Computed values

partially Br-exchanged AlN(10-10) (2.2 NH₂ per nm² replaced by Br), originally with one NH₂ on each top Al and one H on each top N (0.93 nm² cell) was studied in r2SCAN+rVV10 (remark: from a provisional projection), where its ⟨ICOHP⟩ of Br–Al bonds, added Br bound to 1 Al equals -6.08 eV and its ICOBI bond index of the Br–Al bonds, averaged over added Br with Al coordination number 1 equals 0.78.